Calculated properties

H2O on non-crystalline SiO2 with 2.1 O–SiMe3 and 2.1 OH per nm², coverage 0.69 per nm², intact by ωB97M-V//r²SCAN+rVV10 (remark: not checked against measurements; distant slab atoms move, so it may depend on the cell's size; one small patch, and a learned potential made the glass; the surface is metastable, as it has a lower form) => Ead (negative values indicate attraction to the surface) -0.60 eV
HfCl4 on the diamond (100) (2×1) reconstructed surface with each dimer atom capped by one H, coverage 0.99 per nm², intact by RPA@PBEsol//r²SCAN+rVV10 (remark: not checked against measurements) => Ead (negative values indicate attraction to the surface) -0.31 eV
Pt(MeCp)Me3 adsorbed on bare α-Al2O3(0001), coverage 0.73 per nm², intact by r²SCAN+rVV10 (remark: not checked against measurements) => Ead (negative values indicate attraction to the surface) -1.30 eV
Ti(OiPr)4 adsorbed on bare bixbyite Y2O3(111), coverage 0.52 per nm², intact by HSE06-D3//r²SCAN+rVV10 (remark: not checked against measurements) => Ead (negative values indicate attraction to the surface) -4.03 eV
atomic Br adsorbed on Si-terminated C49-TiSi2(021) (axes a < c < b) by optB88-vdW//rev-vdW-DF2 (remark: the same calculation in rev-vdW-DF2 missed its lab check) => adsorption energy, with more negative values meaning stronger binding -3.25 eV, formation energy w.r.t. HBr(g) + H2(g) -1.62 eV
NH on an initially clean (100) surface of TiN, coverage 0.86 per nm², intact by RPBE (remark: the same calculation in r2SCAN+rVV10 missed its lab check; a bond of the surface opens) => Ead (negative values indicate attraction to the surface) -3.61 eV
NEt3 adsorbed on Si(100)-(2×1), with one H on each dimer atom, coverage 0.85 per nm², intact by HSE06-D3//r²SCAN+rVV10 (remark: not checked against measurements) => Ead (negative values indicate attraction to the surface) -0.48 eV
Al(CH3CH(CH2)CH3)3 adsorbed on Al-terminated θ-CuAl2(001) by rev-vdW-DF2 (remark: this method missed its lab check; some starts fell apart, so it may be short-lived) => adsorption energy, with more negative values meaning stronger binding -1.32 eV, formation energy referenced to solid Al and gas-phase CH4 and H2 6.49 eV
hydroxylated anatase TiO2(001) (4.7 terminal OH per nm²) with adsorbed TiI4, coverage 0.78 per nm², intact by HSE06-D3//r²SCAN+rVV10 (remark: not checked against measurements; the real surface's reconstruction is left out) => Ead (negative values indicate attraction to the surface) -1.35 eV
Al(N(CH3)2)2Cl(ads) on RuAl(100) (Al termination) by rev-vdW-DF2 (remark: this method missed its lab check) => adsorption energy, with more negative values meaning stronger binding -3.19 eV, formation energy (reference states: Al(s), CH4(g), NH3(g), HCl(g), H2(g)) -1.00 eV
CF2 on θ-TaN(0001) carrying a complete NH overlayer in the lattice sites of the next N layer, coverage 1.12 per nm², intact by vdW-DF2 (remark: not checked against measurements; an idealized termination; at best metastable, as a reacted form is lower in r2SCAN+rVV10; a bond of the surface opens) => Ead (negative values indicate attraction to the surface) -1.24 eV
H2O on a suspended single layer of MoS2, coverage 0.72 per nm², intact by r²SCAN+rVV10 (remark: not checked against measurements) => Ead (negative values indicate attraction to the surface) -0.14 eV
AlCl3/a-HfO2, clean amorphous surface, coverage 0.84 per nm², intact by rev-vdW-DF2//r²SCAN+rVV10 (remark: not checked against measurements; one small patch, and a learned potential made the glass; counts from the monomer, though the vapour can be largely dimers) => Ead (negative values indicate attraction to the surface) -3.28 eV
Mo(N(CH3)2)4 adsorbed on Mo(110) precovered with 1.7 N(CH3)2 per nm², 1.75 nm² cell by RPBE//rev-vdW-DF2 (remark: the same calculation in rev-vdW-DF2 missed its lab check on clean surfaces) => adsorption energy, with more negative values meaning stronger binding 0.23 eV
Al(CH3CH(CH2)CH3)Cl2(ads) on Al3Ti(110) with outermost Al layer by r²SCAN+rVV10//rev-vdW-DF2 (remark: the same calculation in rev-vdW-DF2 missed its lab check) => adsorption energy, with more negative values meaning stronger binding -1.99 eV, formation energy w.r.t. Al(s) + CH4(g) + HCl(g) + H2(g) -1.35 eV
SiF4 adsorbed on Si-terminated tetragonal MoSi2(112) precovered with 14.5 F per nm², 1.24 nm² cell by RPBE//rev-vdW-DF2 (remark: the same calculation in rev-vdW-DF2 missed its lab check on clean surfaces; the surface itself rearranges; the layer rearranges into a lower form than its reference; the layer has a lower arrangement that the search missed; may include a further rebuilding of the surface) => adsorption energy, with more negative values meaning stronger binding 0.09 eV, E_ads − E_ads(clean surface), positive if weaker 0.02 eV